Simulation summary

We ran LDA on CaYSe2 (R-3m) and found that its density of states within about 0.2 eV of the Fermi energy is 0.360 states/eV per atom and its mean Fermi speed is 6.391 10⁵ m/s.
When AgAu4AlSn2 (Pmm2) (on the lattice of AgAu4InSn2) is calculated with SG4, the density of states within about 0.2 eV of the Fermi energy is 0.297 states/eV per atom.
When tetragonal MgGa6Al (P4/mmm) (at p = 2.5 GPa) is calculated with HSE06 (remark: doubtful: the k-mesh, or the interpolation on it, may be too coarse), the density of states within about 0.2 eV of the Fermi energy is 0.313 states/eV per atom.
When tetragonal LaFeCN (P4/nmm) (at p = 5 GPa) is calculated with r2SCAN, the density of states within about 0.2 eV of the Fermi energy is 0.373 states/eV per atom.
When tetragonal IrCoAl2 (P4/mmm) (+2% (001) biaxial strain) is calculated with LDA, the density of states within about 0.2 eV of the Fermi energy is 0.424 states/eV per atom, the mean Fermi speed is 3.103 10⁵ m/s and the largest atomic spin magnetic moment is 0.000 μ_B.
When MgPt5Al4 (P4/mmm) is calculated with r2SCAN-L, the density of states within about 0.2 eV of the Fermi energy is 0.371 states/eV per atom.
When tetragonal Y4ZrN5 (I4/m) is calculated with WC, the density of states within about 0.2 eV of the Fermi energy is 0.147 states/eV per atom.
We ran r2SCAN on hexagonal Ni3Ge (P6_3/mmc) and found that its density of states within about 0.2 eV of the Fermi energy is 0.648 states/eV per atom.